{"compound": "amorphous InGaZnO4 of low density (4.75 g/cm³)", "system": "In atom (neighbours O at 2.11, 2.13, 2.16 and 2.31 Å; nearest metal Zn at 2.77 Å; 2.84 Å from the defect) with the most spin in its sphere at an O vacancy (charge +1; the missing O was bonded to 2 In, 1 Ga and 1 Zn; nearest metals Ga at 1.9 Å, Zn at 2.4 Å, In at 2.7 Å, In at 2.8 Å and Zn at 3.4 Å)", "method": "HSE06 on r2SCAN geometries", "remark": "not checked against measurements; a learned potential made the glass; this method's Ga and In couplings were 30 to 70% too small in two measured radicals; the isotropic part lacks core polarization; this form is never the stable one in HSE06", "isotropic ¹¹⁵In hyperfine coupling [MHz]": 3012, "principal ¹¹⁵In hyperfine value (smallest in size) [MHz]": 2925, "principal ¹¹⁵In hyperfine value (middle in size) [MHz]": 2933, "principal ¹¹⁵In hyperfine value (largest in size) [MHz]": 3178}